Calculated properties

revPBE gives the orthorhombic Mn2HgS3 (100) surface in Imm2, no. 44 (8.1 Å film) (remark: doubtful: it includes the strain energy of another functional's geometry) an E_surf of 0.37 J m-2.
Measurements on In (I4/mmm) find a mean surface energy of 0.674 J/m² (high temperature, near melting point). GGA-PBEsol gives the (101) surface of In in I4/mmm (8.1 Å film) an E_surf of 0.42 J m-2.